Computed values

Compound	Symmetry	Method	Result
Zr3Ir2CuZnAl2	Amm2	r2SCAN	absorption of a small sphere in water (400 to 700 nm) 13 μm²/μm³; absorption of a small sphere in water (700 to 1350 nm) 3.8 μm²/μm³
BaCu2(AsO4)2	P2_1/c	r2SCAN	mean spins with what they induce (Cu) 1 μB
LaIn2Ga2	I4/mmm	r2SCAN	quadrupole coupling size (In) 118 MHz; highest NQR line (In) 19.6 MHz; field gradient Vzz (Ga) 1.64 ×10²¹ V/m²; field gradient's asymmetry (Ga) 0.00; quadrupole coupling size (Ga) 6.77 MHz; highest NQR line (Ga) 3.39 MHz
C9H6IN	P2_1/c	r²SCAN+rVV10 shifted to the HSE06 gap	onset of direct absorption at 1 per μm 3.30 eV; calculated onset above band gap 0.11 eV; onset of direct absorption at 10 per μm 3.52 eV; direct absorption at 589 nm 0.00 per μm; efficiency of an ideal solar cell 0.5 μm thick by direct absorption 2.2 %